DFT results

r²SCAN ΔSCF on r²SCAN+rVV10 geometries gives a surface Ga atom (bonded to 3 O, and to Co of the adsorbate; 1.9 Å below the adsorbate-free surface's top heavy atom) beside intact adsorbed CoCp(CO)2 on InGaZnO4 (amorphous, bare surface) (at a coverage of 0.86/nm²) (remark: its lab check passed, but had no case like this; one small patch, and a learned potential made the glass; its calibration, in a metal, may not carry over; a bond of the surface opens) a Ga 2p3/2 core ionization energy (relative to the vacuum level of the surface with no adsorbate, calibrated using one experimental peak) of 1122.55 eV.
optB88-vdW//rev-vdW-DF2 gives the reaction Ir(C2H4)(acac)* → Ir(acac)* + C2H4* on Ir(211) (acac: acetylacetonate) (remark: this method puts whole depositions too far uphill) an energy change of the surface reaction, each species adsorbed on its own of -0.34 eV.
DD-RSH-CAM gives F_{i} in InSb (remark: an unsure finite-size correction; a lower state may be missing; spin-orbit coupling matters here, and is left out; a charge may not be stable; this method missed its lab check) an E(+1/-1) - E_VBM of 0.04 eV and an E_CBM - E(+1/-1) of 0.40 eV.
hybrid DFT (HSE06) predicts that Cu_{Si} in 4H-SiC (4H polytype, charge -1, spin 1, on the hexagonal site of Si, about C3v symmetry, nucleus: Si with 4 C at 1.85 to 1.90 Å, 3.06 Å from the atom with the most spin, mean of 6 alike) (remark: not fully relaxed; the isotropic part lacks core polarization) has a ²⁹Si HFC Axx (principal value of smallest magnitude) of 4.19 MHz, a ²⁹Si hyperfine parameter A2 (principal values ordered by magnitude) of 5.98 MHz and a largest-magnitude principal value of the ²⁹Si hyperfine tensor of 6.14 MHz.
hybrid DFT (HSE06) gives wurtzite GaN with 8.33% Be and 8.33% Ti on the cation sublattice (0 GPa, Ga40Be4Ti4N48 quasirandom supercell, single configuration, one polar domain) (remark: the same calculation in r2SCAN+rVV10 missed its lab check) a piezoelectric modulus d33 of 2.7 pm/V, a piezoelectric modulus d31 of -1.2 pm/V, a piezoelectric modulus d15 of -2.0 pm/V and a d33,f (clamped film, along c) of 2.00 pm/V.
HSE06 ΔSCF on r²SCAN+rVV10 geometries predicts that a C atom (in C16H36MgN4; bonded to H, N and 2 C; one of 4 alike) of reacted bis(N,N'-diisopropylacetamidinato)magnesium (turned into C16H36MgN4 (with H2 from the slab, on O)) on (101) surface of α-cristobalite SiO2 with a single-silanol density of 4.9 nm⁻² (at a coverage of 0.61/nm²) (remark: its lab check passed, but had no case like this; other products may be lower) has a C 1s core ionization energy (relative to the vacuum level of the surface with no adsorbate, calibrated using one experimental peak) of 291.97 eV.
r²SCAN+rVV10 gives the reaction C=C + HF → C(F)-CH of one molecule with one C=C bond in a-C:H with 36 at.% H (modeled as C96H54) (at one 1.34 Å bond picked as typical, with the attacked C bonded to 3 C, and the double bond's other C to 1 H and 2 C at angles of 118° and 118° to the bond) (remark: the glass is a bond-switching model) a ZPE(pre-reaction complex) − ZPE(free molecule) − ZPE(empty glass) of 0.06 eV, a ZPE(TS) − ZPE(free gas) − ZPE(empty glass) of -0.03 eV and a ZPE-corrected minus uncorrected reaction energy (both measured from the free gas and the empty glass) of 0.16 eV.
ωB97M-V/C-PCM//B3LYP-D4 predicts that H3PO4-assisted hydrolysis of the Si–N bond in the silicon nitride cluster model Si(OH)3-N(SiH3)2 in aqueous solution (with 3 extra explicit water molecules and 1 M etchant, via an associative route) (remark: this method missed its lab check; ωB97M-V's Si-N barriers are far below those from measured etch rates) has a Gibbs free energy barrier at 25 °C (largest rise from the reactants or any preceding minimum) of 74.9 kJ/mol and a log10 of the Eyring rate constant per bond (s⁻¹) at 25 °C and 1 M etchant of -0.3.